{"compound": "orthorhombic Ba6In5Mg", "space_group": "#65", "method": "DFT (r2SCAN)", "fractional change in magnetic moment per fractional change in volume": 3.04, "inverse volume compressibility [GPa]": 22.4}
{"compound": "orthorhombic GaNi14Ru", "space_group": "#38", "method": "DFT (r2SCAN)", "local magnetic moment on Ru [μ_B]": 0.92}
{"compound": "orthorhombic AlInTi2", "space_group": "#59", "method": "DFT (r2SCAN)", "E_form [eV per atom]": -0.29}
{"compound": "monoclinic CaO6RuSrY", "space_group": "#7", "system": "99Ru Mössbauer effect", "method": "DFT (r2SCAN)", "δIS (Ru, rel. to Ru metal) [mm/s]": 0.07, "quadrupolar coupling constant at the Ru nucleus [mm/s]": -0.06, "ruthenium electric field gradient (Vzz) [×10²¹ V/m²]": -0.82, "asymmetry parameter η of the Ru EFG tensor": 0.95}
{"compound": "tetragonal F6NiTl2Zn", "space_group": "#123", "method": "r2SCAN+U", "E_form [eV per atom]": -2.27}
{"compound": "LiCo6P4", "space_group": "P-6m2", "method": "DFT (r2SCAN)", "remark": "metallic, and in good metals electrons carry most of the heat", "Wiedemann–Franz electronic thermal conductivity at 300 K [W m⁻¹ K⁻¹]": 12, "B/G": 1.89, "longitudinal speed of sound [km/s]": 7.33, "sound velocity vT (shear mode) [km/s]": 4.08, "average sound velocity [km/s]": 4.55, "Debye temperature (ΘD) [K]": 609, "κph,min [W m⁻¹ K⁻¹]": 1.7}
{"compound": "trigonal Au2InSc3", "space_group": "#164", "method": "DFT (r2SCAN)", "ωp [eV]": 2.85, "root-mean-square Fermi velocity [×10⁵ m/s]": 3.15, "resistivity–mean free path product (ρλ) [×10⁻¹⁶ Ω m²]": 20.8, "smallest principal plasma frequency [eV]": 2.44, "largest principal plasma frequency [eV]": 3.04, "figure of merit ρλ along the optimal transport axis [×10⁻¹⁶ Ω m²]": 18.2}
{"compound": "Bi2InO6", "space_group": "P321", "method": "DFT (r2SCAN)", "imaginary part of the interband dielectric function at 0.5 eV": 1.4, "imaginary part of the interband dielectric function at 0.75 eV": 0.17, "imaginary part of the interband dielectric function at 1 eV": 0.08, "imaginary part of the interband dielectric function at 1.25 eV": 0.32, "imaginary part of the interband dielectric function at 1.5 eV": 1.7, "imaginary part of the interband dielectric function at 2 eV": 4.5}
{"compound": "tetragonal BCCoSc", "space_group": "#129", "method": "DFT (r2SCAN)", "E_form [eV per atom]": -0.49}
{"compound": "orthorhombic Ag2Au2GaMg", "space_group": "#26", "method": "DFT (r2SCAN)", "reflectivity at 450 nm [%]": 71, "reflectivity at 550 nm [%]": 75, "reflectivity at 633 nm [%]": 80, "reflectivity at 650 nm [%]": 80}
{"compound": "rhombohedral CuMg3Pd4", "space_group": "#166", "method": "DFT (r2SCAN)", "dNN(Mg–Pd) [Å]": 2.62, "dNN(Pd–Cu) [Å]": 2.66}
{"compound": "Rb3LaP2S8", "space_group": "P21", "method": "r2SCAN+rVV10", "volume [A^3/atom]": 27.0}
{"compound": "orthorhombic Au2Cs3KO", "space_group": "#71", "method": "DFT (r2SCAN)", "O 2p electron count per atom (filled states)": 5.4, "occupied O 2p band center relative to the valence band maximum [eV]": -0.76}
{"compound": "rhombohedral CaPdSrZn", "space_group": "#160", "method": "r2SCAN+rVV10", "volume-normalised absorption cross-section of a small spherical particle in water over 400–700 nm [μm²/μm³]": 50, "volume-normalised absorption cross-section of a small spherical particle in water over 700–1350 nm [μm²/μm³]": 7.6}
{"compound": "CuHg2GaSe4", "space_group": "I-4", "method": "r2SCAN+rVV10", "⟨q_Bader⟩(Cu) [e]": 0.43, "⟨q_Bader⟩(Hg) [e]": 0.42, "⟨q_Bader⟩(Ga) [e]": 1.06, "⟨q_Bader⟩(Se) [e]": -0.58}
{"compound": "orthorhombic cobalt antimony sulfide", "space_group": "#29", "method": "DFT (r2SCAN)", "cobalt electric field gradient (Vzz) [×10²¹ V/m²]": -3.53, "asymmetry parameter η of the Co EFG tensor": 0.36, "magnitude of the Co quadrupole coupling constant [MHz]": 35.8, "highest nuclear quadrupole resonance frequency of cobalt [MHz]": 7.58, "antimony electric field gradient (Vzz) [×10²¹ V/m²]": 36.9, "asymmetry parameter η of the Sb EFG tensor": 0.06}